DFT results

Task: estimate the DFT-r2SCAN result for the (100) face of cubic Laves phase CaPt2 (Ca-terminated, with 2 Pt beneath).
Answer: E_vac − E_F 2.79 eV

Q: What does DFT-r2SCAN give for the (0001) face of hexagonal intermetallic CaZn5 (P6/mmm, no. 191) (CaZn2-terminated, with 3 Zn beneath)?
A: The E_vac − E_F is 4.01 eV.

Q: What does DFT-r2SCAN give for the (110) surface of CePt4In (F-43m) (ending in CePt2In over 2 Pt)?
A: The E_vac − E_F is 3.46 eV.

Task: estimate the r2SCAN+rVV10 result for the (10-11) face of hexagonal intermetallic Th5Bi3 (P63/mcm, no. 193) (Bi-terminated, with Th beneath).
Answer: E_vac − E_F 3.39 eV

Task: estimate the DFT-r2SCAN result for the (101) face of tetragonal neodymium iron silicide NdFe2Si2 (I4/mmm, no. 139) (Fe-terminated, with Si beneath).
Answer: E_vac − E_F 4.44 eV

Q: What does DFT-r2SCAN give for the (110) face of tetragonal strontium manganese bismuth oxide Sr2Mn3Bi2O2 (I4/mmm, no. 139) (terminated by MnO2 (out of Mn2O2), with Sr2MnBi2 beneath)?
A: The E_vac − E_F is 3.41 eV.

Task: estimate the DFT-r2SCAN result for the (110) surface of Sc4GeTe3 (Cmmm) (ending in half a plane of Te over 2 Sc).
Answer: E_vac − E_F 4.50 eV

Task: estimate the DFT-r2SCAN result for the (110) face of spinel Yb2MgS4 (terminated by a half layer of YbS2, with YbMgS2 beneath).
Answer: E_vac − E_F 5.12 eV

Task: estimate the DFT-r2SCAN result for the (0001) face of hexagonal intermetallic BaPt (P63/mmc, no. 194) (Ba-terminated, with Pt beneath).
Answer: E_vac − E_F 1.95 eV

Q: What does DFT-r2SCAN give for the (001) surface of Cu2InSeS2 (Cc) (ending in 2 Cu over In)?
A: The E_vac − E_F is 4.95 eV.

Task: estimate the DFT-r2SCAN result for the (110) surface of Nb8Ru (I4/mmm) (ending in Nb2Ru over 3 Nb).
Answer: E_vac − E_F 4.30 eV

Task: estimate the DFT-r2SCAN result for the (01-12) surface of Mn3Nb(PO4)6 (R3) (ending in 2 O (out of 3 O) over O).
Answer: E_vac − E_F 8.07 eV

Q: What does DFT-r2SCAN give for the (10-11) face of hexagonal Laves phase NbFe2 (Nb-terminated, with Fe beneath)?
A: The E_vac − E_F is 4.06 eV.

Task: estimate the DFT-r2SCAN result for the (001) face of orthorhombic strontium ruthenium oxide SrRuO3 (C2221, no. 20) (terminated by a half layer of O, with Ru beneath).
Answer: E_vac − E_F 4.94 eV
Measurements on SrRuO3 (perovskite, Pnma) find a work function of 5.2 eV.

Q: What does r2SCAN+rVV10 give for the (100) face of monoclinic niobium selenide NbSe3 (P21/m, no. 11) (Se-terminated, with Se, Se and Nb beneath)?
A: The E_vac − E_F is 5.19 eV.

Q: What does DFT-r2SCAN give for the (100) face of orthorhombic yttrium platinum silicide YPtSi (Pnma, no. 62) (Si-terminated, with Pt beneath)?
A: The E_vac − E_F is 5.02 eV.

Q: What does DFT-r2SCAN give for the (100) face of orthorhombic thulium nickel carbide TmNiC2 (Amm2, no. 38) (terminated by a half layer of Tm, with NiC2 beneath)?
A: The E_vac − E_F is 3.31 eV.

Q: What does DFT-r2SCAN give for the (010) face of orthorhombic Y3Ir2PdIn2Sn (Amm2, no. 38) (In-terminated, with Ir beneath)?
A: The E_vac − E_F is 4.14 eV.

Q: What does DFT-r2SCAN give for the (100) face of Heusler TbAg2In (TbIn-terminated, with 2 Ag beneath)?
A: The E_vac − E_F is 3.62 eV.

Q: What does DFT-r2SCAN give for the (110) face of cubic intermetallic CaPb3 (Pm-3m, no. 221) (CaPb-terminated, with 2 Pb beneath)?
A: The E_vac − E_F is 3.07 eV.

Q: What does DFT-r2SCAN give for the (10-10) face of hexagonal intermetallic UPdGa (P-62m, no. 189) (Ga-terminated, with Pd beneath)?
A: The E_vac − E_F is 4.14 eV.

Q: What does DFT-r2SCAN give for the (110) face of cubic zirconium titanium oxide Zr3TiO (Pm-3m, no. 221) (terminated by 2 Zr, with ZrTiO beneath)?
A: The E_vac − E_F is 3.18 eV.

Q: What does DFT-r2SCAN give for the (113) face of tetragonal intermetallic Tb2CoGa8 (P4/mmm, no. 123) (terminated by 2 Ga, with TbGa beneath)?
A: The E_vac − E_F is 4.13 eV.

Task: estimate the DFT-r2SCAN result for the (101) face of orthorhombic scandium iron carbide Sc3FeC4 (Immm, no. 71) (Sc-terminated, with 2 C beneath).
Answer: E_vac − E_F 2.09 eV